First-principles data

Within r2SCAN on HSE06 geometries, a defect pair of a N-on-O substitution and a Si-on-Zr substitution (NO–SiZr) in monoclinic ZrO2 (space group P21/c) (charge 0, spin 1/2, on the O site with 4 Zr at a mean 2.21 Å, about C1 symmetry, nucleus: N with 1 Si at 1.77 Å and 3 Zr at 2.42 to 2.86 Å, part of the defect and with the most spin) (remark: this charge is never the stable one) is found to have a quadrupole coupling eQVzz/h of ¹⁴N of 4.71 MHz and a net spin on the atom (in its Voronoi cell) of 0.768 electrons.